Q: What does HSE06 give for the Ga–N complex (Ga_Si–N_O) in alpha-quartz silicon(IV) oxide (remark: the host may rearrange around Ga_Si–N_O(+3); Ga_Si–N_O(+3) may not be converged; shallow levels aren't counted)?
A: The q_max (most positive stable charge) is 3 e.